First-principles data

| compound | symmetry | case | method | result |
|---|---|---|---|---|
| AgCu3In4Te8 | P1 | interstitial Li | the study of a defect (r2SCAN+rVV10, against HSE06's band edges) | E_form (mid-gap Fermi level, growth conditions favoring the defect) 0.83 eV; interstitial E_f at EF = Eg/2 (elemental chemical potential) -0.84 eV |
| Ag₈In₇TcTe₈Se₈ | C2 | - | r2SCAN+rVV10 | mean atomic volume 29.9 A^3/atom |
| Ba6Ru3O14 | P3 | - | r2SCAN | mean atomic volume 17.9 A^3/atom |
| CaLaN₄ | P4/mmm | - | r2SCAN | shear modulus of elasticity 37 GPa; Young modulus 100 GPa |
| Ti7GeNb8Sb8O48 | P1 | (1-10) surface | r2SCAN | specific surface energy 0.82 J/m^2 |
| boron monoselenide (BSe) | R-3m | - | DD-RSH-CAM with spin-orbit coupling | calculated smallest vertical gap relative to the band gap Eg, both from DD-RSH-CAM 1.33 eV |
| NiCu₂Zn | P4/mmm | - | r2SCAN | calculated band gap 0.00 eV |
| ZnHfN₂ | P3m1 | - | r2SCAN | mean atomic volume 12.1 A^3/atom |
| (131) Y₃SnTe₂ surface | C2/c | - | r2SCAN | specific surface energy 0.54 J/m^2 |
| Ba₂Pb(AsO₄)₂ | R-3m | - | r2SCAN | crystallographic density Dx 6.30 g/cm3; energy relative to the most stable decomposition products 11 meV/atom; cohesion energy 4.88 eV atom⁻¹ |
| (100) NdCu₂Sn₂ surface | C2/m | sites: 1 | RPA, on RPBE's structures | adsorption energy ΔE_ads of S at the random-phase approximation (RPA) level -1.29 eV |
| HfZr2N4 | Pnma | - | r2SCAN | mean atomic volume 11.7 A^3/atom |
| (210) Ni₃RhSi₈ surface | Pm-3m | without spin polarization | RPBE | specific surface energy 1.15 J/m^2 |
| BiSc₃S₆ | P2₁/m | - | r2SCAN+rVV10 | B0 79 GPa |
| CrV₃O₆ | P1 | - | r2SCAN+U | shear modulus of elasticity 99 GPa; Young modulus 260 GPa |
| CaSnGeO₅ | P-1 | - | r2SCAN | magnetization M 0.00 μ_B/atom |